Crystal	Space group	System	Functional	Remark	Result
MgO	Fm-3m	N on O's site next to a vacancy of O, charge 0, spin 1/2, about C2v symmetry, nucleus: Mg with 1 N at 2.04 Å and 4 O at 2.04 to 2.13 Å, 3.14 Å from the atom with the most spin, mean of 2 alike	DFT-HSE06	-	C_Q(²⁵Mg) -12.6 MHz; η_Q 0.45; local spin population from Voronoi analysis 0.095 electrons; atomic s spin population ρ_s (PAW sphere) 0.001 electrons; p-orbital spin population in the atom's PAW sphere 0.004 electrons; N_d↑ − N_d↓ in the atom's PAW sphere 0.003 electrons
4H-SiC	P63mc	C on Si's site next to Mg on Si's site, 4H polytype, charge 0, spin 1, on the hexagonal site of Si and the quasi-cubic site of Si, about C1 symmetry, nucleus: Mg with 4 C at 2.09 to 2.21 Å, part of the defect, 3.12 Å from the atom with the most spin	DFT-HSE06	the ground state is unsure	C_Q(²⁵Mg) -10.2 MHz; η_Q 0.72; local spin population from Voronoi analysis 0.052 electrons; atomic s spin population ρ_s (PAW sphere) -0.004 electrons; p-orbital spin population in the atom's PAW sphere 0.017 electrons; N_d↑ − N_d↓ in the atom's PAW sphere 0.007 electrons
HfO2	Pca21	Mg on Hf's site next to a vacancy of O, charge +1, spin 1/2, on the O site with 3 Hf at a mean 2.10 Å, about C1 symmetry, nucleus: Mg with 6 O at 2.05 to 2.27 Å, part of the defect, 2.24 Å from the atom with the most spin	DFT-HSE06	this charge is never the stable one; the electron may be partly the host's own	C_Q(²⁵Mg) -9.34 MHz; η_Q 0.52; local spin population from Voronoi analysis -0.003 electrons; atomic s spin population ρ_s (PAW sphere) -0.001 electrons; p-orbital spin population in the atom's PAW sphere -0.001 electrons